PET-OMat-S (machine-learned potential) predicts that In4AlPSb4 [R3m] has a lowest q = 0 optical phonon frequency ν_opt (minus sign if imaginary) of 25.13 1/cm.
DFT (r2SCAN) predicts that Ca2GaSe4 [P21/c] has a lowest q = 0 optical phonon frequency ν_opt (minus sign if imaginary) of 29.01 1/cm.
optB88-vdW gives RbKZnTe [F-43m] a lowest q = 0 optical phonon frequency ν_opt (minus sign if imaginary) of 58.21 1/cm.
MACE-MPA-0 (machine-learned potential) predicts that Ti2PtNiGe2 [R3m] has a lowest q = 0 optical phonon frequency ν_opt (minus sign if imaginary) of 91.63 1/cm.
MACE-MPA-0+D3(BJ) (machine-learned potential) gives CuC2N3 [Cmcm] (remark: doubtful: it relaxed to a cell whose proportions differ from the given one's by over 8%) a lowest q = 0 optical phonon frequency ν_opt (minus sign if imaginary) of 31.57 1/cm.
DFT (r2SCAN) gives AgAu5P [P4/mmm] a lowest q = 0 optical phonon frequency ν_opt (minus sign if imaginary) of 49.29 1/cm.
PET-MAD-S 1.6 (machine-learned potential) gives Ti2WCu6 [P6/mmm] a lowest q = 0 optical phonon frequency ν_opt (minus sign if imaginary) of 46.30 1/cm.
optB88-vdW gives MgHf3Pt2 [P4/mmm] a lowest q = 0 optical phonon frequency ν_opt (minus sign if imaginary) of 57.92 1/cm.